Computed values

- bare β-Ga2O3(010), surface Ga atom (bonded to 3 O, and to C of the adsorbate; 0.1 Å above the adsorbate-free surface's top heavy atom) beside intact adsorbed acetylacetone (enol), coverage 0.73 per nm²: r2SCAN ΔSCF on r2SCAN+rVV10 geometries (remark: its lab check passed, but had no case like this; the surface is metastable, as it has a lower form; its calibration, in a metal, may not carry over; at best metastable, as a reacted form is lower; a bond of the surface opens) Ga 2p3/2 binding energy (referenced to the vacuum level of the adsorbate-free surface, calibrated to one measured line) 1122.77 eV
- bare GaN (10-10) substrate, surface Ga atom (bonded to 3 N, and to I of the adsorbate; level with the adsorbate-free surface's top heavy atom) beside reacted SiH2I2 (split into H2ISi (on Ga and N) and I (on Ga)), areal coverage of 1.01 per square nanometer: HSE06 ΔSCF on r2SCAN+rVV10 geometries (remark: its lab check passed, but had no case like this; its calibration, in a metal, may not carry over; other products may be lower) Ga 2p3/2 binding energy (referenced to the vacuum level of the adsorbate-free surface, calibrated to one measured line) 1122.44 eV